With GGA-PBEsol, we obtain for monoclinic Ca6Si2SO in #12 (remark: doubtful: the cell and its end members may not have kept one structure) a ΔE_mix vs. Imma Ca3SiO and Imma Ca3SiS of 33.66 meV/atom.